the transition state of the gas-phase ligand exchange SiH3N(CH3)2 + Al(C2H5)3 → SiH3CH2CH3 + Al(N(CH3)2)(C2H5)2, singlet path by ωB97X-D3(BJ) => r(Si–N) for the bond being broken 1.97 Å, MBO of the breaking Si–N bond 0.61, r(Al–C) for the bond being broken 2.20 Å, MBO of the breaking Al–C bond 0.45, length of the developing silicon–carbon bond 2.13 Å, Mayer bond order of the developing silicon–carbon bond 0.67
clean W(110) surface, C atom (bonded to H, 2 C and Ru; one of 3 alike) of intact adsorbed (2,4-dimethylpentadienyl)(ethylcyclopentadienyl)ruthenium, areal coverage of 0.88 per square nanometer by PBEsol ΔSCF on r2SCAN+rVV10 geometries (remark: not checked against measurements; partly dissociated, with a bond stretched by over 18%) => core-level C 1s binding-energy shift (relative to C bonded to H, 2 C and Ru in gaseous Ru(EtCp)(dmpd), 1.43, 1.43 and 2.22 Å from its heavy neighbours, after adding the adsorbate-free surface's work function) -0.25 eV
4H-SiC (P63mc), interstitial C next to interstitial N, 4H polytype, charge -1, C1 symmetry, local vibrational mode: the highest of 7, shared by the defect's N and C by DFT-r2SCAN => harm. freq. 1316 cm-1, localised-mode wavenumber in the harmonic approximation for ¹⁵N rather than ¹⁴N on the defect's N site 1299 cm-1, harmonic frequency with ¹³C substituted for ¹²C at the defect C atom 1305 cm-1
diamond (C), Ir_C, lowest-energy configuration for each charge state by DFT-HSE06 => (+/0) defect level above the top of the valence band 3.14 eV, pressure dependence of the (+1/0) level above EV, d(ET − EV)/dP 3 meV/GPa, pressure dependence of the (+1/0) level depth below EC, d(EC − ET)/dP 2 meV/GPa
initially bare Si(111), with adatoms and rest atoms (2×2), after adsorbing 2.6 H per nm², removal of one surface atom as SiH2(g), 1.53 nm² cell by HSE06//r2SCAN+rVV10 (remark: not checked against measurements; a rebuilt layer, which a real surface needn't reach; an upper bound) => E_removal (easiest site found, any ligands from the surface) 5.34 eV
InGaZnO4 quenched into the amorphous state at 3 K ps⁻¹, O atom (bonded to 2 Ga and 1 Zn; 2.28 Å from the defect) at an O vacancy holding one H (charge -1; as H on metal; the missing O was bonded to 2 Ga and 1 Zn; nearest metals Zn at 1.4 Å, Ga at 1.4 Å, Ga at 2.0 Å, Zn at 3.4 Å and Zn at 3.7 Å) by LAK on r2SCAN geometries (remark: such values missed their lab check; a learned potential made the glass; it may ionize in a larger cell; metals trap two of the electrons, and in HSE06 such forms are almost never as stable as charge +1) => ¹⁷O quadrupolar coupling constant C_Q -6.12 MHz
rutile TiO2 (P4_2/mnm, tetragonal), Si_i by DFT-r2SCAN => nearest-neighbour Si–O distance, charge state +4 1.61 Å, nearest-neighbour Si–O distance, charge state +3 1.62 Å
gas-phase dissociative ionization e⁻ + BMe2(NCO) → BMe(NCO)⁺ + CH3 + 2 e⁻ by B2GP-PLYP-D3(BJ)//ωB97X-D3(BJ) (remark: not checked against measurements) => thermochemical reaction threshold ΔE(0 K) 10.49 eV